Simulation summary

crystal & symmetry & functional & calculated least direct gap [eV] \\
\hline
CaNb2O6 & P21/c & HSE & 4.76 \\